Computed values

* rhombohedral Ag3Mg2SbO6(10-10) surface in R-3c, No. 167: DFT (r2SCAN) specific surface energy 1.4 J/m^2
* tetragonal CsSH (cesium hydrosulfide) in I4/m, No. 87, (101) surface plane: DFT (r2SCAN) specific surface energy 0.2 J/m^2
* tetragonal HfBeBi(210) surface in P4/nmm, No. 129: r²SCAN+rVV10 specific surface energy 0.2 J/m^2
* rhombohedral Mg3TeO6 (magnesium orthotellurate) in R-3, No. 148, (11-20) surface plane: DFT (r2SCAN) specific surface energy 1.3 J/m^2